When Al incorporated on the Ge sublattice (Al$_\text{Ge}$) in a sheet of GeO (doped with 25% aluminum) is calculated with HISS (remark: doubtful), the IP is 4.52 eV.

When Ga$_{3}$InMg$_{2}$O$_{12}$Zn$_{4}$ (Pm) is calculated with DFT-PBEsol, the average volume per atom is 11.6 Å3/atom.

We ran EAM (force field) on PtCu$_{4}$Ni$_{2}$ intermetallic (P-1) and found that its shear modulus (VRH average) is 67.75 GPa, its Hill-averaged Young's modulus is 179.0 GPa, its frequency of the highest optical mode at Γ in the computed cell is 277.7 cm⁻¹, its alloy formation enthalpy from the R-3 parent compounds PtNi$_{6}$ and PtCu$_{6}$ is 8.886 meV/atom, its ν$_{VRH}$ is 0.321 and its speed of sound (longitudinal, polycrystalline) is 4.690 km s⁻¹.

When a neutral Cu-site vacancy (V$_\text{Cu}$) in Ca$_{2}$MgCu$_{2}$ intermetallic (P-3m1) (30-atom supercell) is calculated with r²SCAN+rVV10, the electronic density of states near the Fermi level (within about 0.4 eV) is 0.619 states/eV per atom.

We ran DFT-r2SCAN on CaV2O5 (P21/m) and found that its a-axis lattice constant is 4.928 Å, its lattice parameter b is 3.571 Å and its c lattice constant is 11.32 Å.

When Sc$_{6}$InGa intermetallic (P4/mmm) is calculated with DFT-r2SCAN, the a-axis lattice constant is 4.457 Å and the c lattice constant is 8.885 Å.

When a (101) slab of Zr$_{4}$FeAg intermetallic (P4/mcc) (8.4 Å thick) is calculated with DFT-r2SCAN, the average nearest-neighbor distance is 2.572 Å, the film thickness t from the outermost nuclear positions is 7.024 Å and the minimum nearest-neighbour distance is 2.364 Å.

We ran DFT-HSE06 on MnFeTi$_{3}$O$_{8}$ (manganese iron titanium oxide) (Cm) (remark: not the ground state) and found that its computed energy gap is 1.78 eV.

When a (010) slab of MnB$_{4}$ (manganese boride) (Pnnm) (16.0 Å thick) is calculated with DFT-HSE06 (remark: doubtful), the vacuum work function is 5.78 eV.

When a (100) slab of MnNiP (manganese nickel phosphide) (P4/nmm) (8.4 Å thick) is calculated with r²SCAN+rVV10, the vacuum work function is 4.67 eV.

When Sc incorporated on the Cu sublattice (Sc$_\text{Cu}$) (site 2 of 2) in Cu$_{3}$S$_{4}$Sb (Pmn2$_{1}$) (substitution level 1/12) is calculated with WC, the electronic density of states near the Fermi level (within about 0.4 eV) is 0.362 states/eV per atom.

We ran DFT-r2SCAN on the (11-20) surface of Ti2NbAl3 (P-3m1) (6.8 Å film) (remark: doubtful: it includes the strain energy of another functional's geometry) and found that its surface energy σ is 1.77 J/m2.

We ran DFT-r2SCAN on In incorporated on the Sn sublattice (In$_\text{Sn}$) in SnGe$_{11}$ (tin germanide) (R3) (substitution level 1/4) and found that its a-axis lattice constant is 7.007 Å, its c lattice constant is 20.10 Å, its mean dopant-site bond length (CN = 4) is 2.584 Å and its relative change in volume per atom is -0.116 %.

We ran DFT-HSE06 on a sheet of Se$_{3}$TeZr$_{2}$ and found that its computed widest gap in the density of states around E$_{F}$ is 0.584 eV and its computed highest occupied to lowest unoccupied eigenvalue gap is 0.584 eV.

We ran DFT-PBEsol on a (010) film of Hg3ZnS4 (about 8 Å thick (on the ordered crystal's own axes), with Te for the outermost S) and found that its CBM depth below vacuum is 4.10 eV.

When a sheet of S$_{4}$Se$_{2}$Sn$_{3}$ (P-1) (thickness of 2 layers) is calculated with HSE06@PBE, the computed energy gap is 1.97 eV.

When the (100) surface of NaLi2AgI4 (I-42m) (16.5 Å film) is calculated with SG4 (remark: doubtful: it includes the strain energy of another functional's geometry), the surface energy σ is 0.26 J/m2.

When BaZnSn (Cmc21) is calculated with DFT-PBEsol, the a-axis lattice constant is 4.644 Å, the lattice parameter b is 8.057 Å, the c lattice constant is 9.753 Å, the ρ is 5.850 g/cm^3, the average nearest-neighbor distance is 2.994 Å and the mean bond length at the Ba site for 14-fold coordination is 3.771 Å.

We ran DFT-HSE06 on Te substituting for As (site 1 of 2) in Al2PAs (C222) (1 in 12) (remark: doubtful: it includes the strain energy of another functional's geometry) and found that its substitution energy E$_{sub}$ is 1.40 eV.

We ran DFT-r2SCAN on the (110) surface of BaPo (Fm-3m) (12.5 Å film) and found that its IP is 3.88 eV.

We ran rev-vdW-DF2 on Rh$_{2}$Sb (rhodium antimonide) (Pnma) and found that its electronic density of states near the Fermi level (within about 0.4 eV) is 0.687 states/eV per atom.

We ran DFT-PBEsol on Cl incorporated on the Se sublattice (Cl$_\text{Se}$) in SSc$_{2}$Se (P6$_{3}$/mmc) (substitution level 1/8) and found that its substitution energy E$_{sub}$ is 0.74 eV.

We ran vdW-DF3-opt2 on a (110) slab of YPdAuIn intermetallic (F-43m) (4.8 Å thick) (remark: doubtful: it includes the strain energy of another functional's geometry) and found that its surface energy σ is 1.13 J/m2.

When hP12-B$_{2}$W (P6$_{3}$/mmc) is calculated with DFT-HSE06, the electronic density of states near the Fermi level (within about 0.4 eV) is 0.224 states/eV per atom.